DFT results

RS-DDH gives Ag<sub>2</sub>BeSe<sub>4</sub>Sn [I-4, tetragonal] a calculated energy gap of 1.31 eV. DFT-HSE06 predicts that ordered Mg<sub>0.25</sub>Zn<sub>0.75</sub>Se [P-43m, cubic] has a calculated energy gap of 2.60 eV. DFT-HSE06 predicts that Li<sub>2</sub>RbSb [Fm-3m, cubic] has a calculated energy gap of 1.70 eV. HSE03 gives BaGaNi [P6<sub>3</sub>/mmc, hexagonal] a calculated energy gap of 0.00 eV. HSEsol predicts that LaGa6 [P4/mmm] has a calculated energy gap of 0.00 eV. DFT-PBEsol predicts that CsK5Bi2 [P3m1] has a calculated energy gap of 0.00 eV. DFT-r2SCAN predicts that Ag<sub>2</sub>GeS<sub>4</sub>Zn [Pc, monoclinic] has a calculated energy gap of 1.58 eV. In the lab, Ag2GeS4Zn (tetragonal, I-42m) shows a band gap of 2.5 eV. optB88-vdW predicts that C<sub>6</sub>HfTa<sub>5</sub> [P-3m1, trigonal] has a calculated energy gap of 0.00 eV. DFT-HSE06 gives GeN<sub>4</sub>SiSr<sub>2</sub> [I-4, tetragonal] a calculated energy gap of 4.75 eV. DFT-PBEsol gives IrNaO<sub>6</sub>Rb<sub>2</sub> [Fm-3m, cubic] a calculated energy gap of 0.30 eV. DFT-HSE06 gives BGa<sub>4</sub>Sb<sub>5</sub> [Imm2, orthorhombic] (cell parameters taken from Al<sub>4</sub>BSb<sub>5</sub>) a calculated energy gap of 0.56 eV. DD-RSH-CAM gives ordered AlAs<sub>0.25</sub>Sb<sub>0.75</sub> [Amm2, orthorhombic] (pressurized to 1 GPa) a calculated energy gap of 1.07 eV.